Calculated properties

CaNiP2O7 (P-1) was studied in r2SCAN+U and HSE06, where its frequency of the most intense IR-active phonon equals 1041 cm-1, its IR intensity of the most intense mode equals 1467 km/mol, its summed IR intensity ΣI_IR equals 7404 km/mol and its highest infrared-active longitudinal optical mode frequency equals 1253 cm-1.